Calculations on Fe₁₃PdPr₆ (I4/mcm, No. 140) with r2SCAN meta-GGA (remark: 4f moments left out) yield a magnetic moment of 0.0 μB per atom.
Calculations on O₃ScTi (R-3, No. 148) with r2SCAN meta-GGA (remark: the magnetic order is undecided) yield a magnetic moment of 0.2 μB per atom.
With r2SCAN+U, we obtain for Ac₂Ni₂O₅ (P4/mmm, No. 123) a magnetic moment of 0.0 μB per atom.
With r2SCAN+rVV10, we obtain for CrO₃Rh (R3c, No. 161) a magnetic moment of 0.6 μB per atom.
With r2SCAN meta-GGA, we obtain for GeOsTa (Ima2, No. 46) a magnetic moment of 0.0 μB per atom.
With r2SCAN meta-GGA, we obtain for Bi₆PrTe (P4/nmm, No. 129) (remark: 4f moments left out) a magnetic moment of 0.0 μB per atom.
Calculations on Cs2TeOF4 (Cmcm) with r2SCAN meta-GGA yield a magnetic moment of 0.0 μB per atom.
Calculations on dipotassium diselenide (K₂Se₂) (P-62m, No. 189) with r2SCAN meta-GGA yield a magnetic moment of 0.0 μB per atom.
Calculations on AgScSn2S6 (C2/m) with r2SCAN meta-GGA yield a magnetic moment of 0.0 μB per atom.
Calculations on Br₆MoRbV (P3m1, No. 156) with r2SCAN+U+rVV10 yield a magnetic moment of 0.0 μB per atom.
Calculations on Co₃Rb₂S₄ (Ibam, No. 72) with r2SCAN meta-GGA yield a magnetic moment of 0.0 μB per atom.
Calculations on Pb2BrClF2 (P4mm) with r2SCAN meta-GGA yield a magnetic moment of 0.0 μB per atom.
Calculations on F₉Na₃Sc₂ (R32, No. 155) with r2SCAN meta-GGA yield a magnetic moment of 0.0 μB per atom.
Calculations on C₆Na (P6₃/mmc, No. 194) with r2SCAN+rVV10 yield a magnetic moment of 0.0 μB per atom.
With r2SCAN+U, we obtain for Ba₂IrNiO₆ (Fm-3m, No. 225) a magnetic moment of 0.5 μB per atom.
Calculations on BrCuLa₂Os₂ (P-3m1, No. 164) with DFT (PBE) yield a magnetic moment of 0.0 μB per atom.